Within r²SCAN, Al₂GaInS₂SeTe (space group Pm, #6) is found to have an enthalpy of formation of -0.67 eV atom⁻¹.
Ag₂AlPd₄ (space group P1, #1) was studied in HSE06 (remark: doubtful: it includes the strain energy of another functional's geometry), where its enthalpy of formation equals -0.41 eV atom⁻¹.
InAl5P2Sb4 (space group Cm) was studied in r²SCAN, where its enthalpy of formation equals -0.33 eV atom⁻¹.
CuHfPdPt (space group I4̄m2, #119) was studied in SOGGA (remark: doubtful: it includes the strain energy of another functional's geometry), where its enthalpy of formation equals -0.77 eV atom⁻¹.